Calculated properties

Calculations on W migration by the interstitial mechanism in Ta4N3 (space group I4/mmm) (an ordered alloy) with r2SCAN (remark: not checked against measurements) yield a migration energy in the (001) plane of 2.45 eV, a migration energy for three-dimensional diffusion of 2.70 eV and a highest saddle-point energy along the W diffusion path relative to bulk W of 11.68 eV.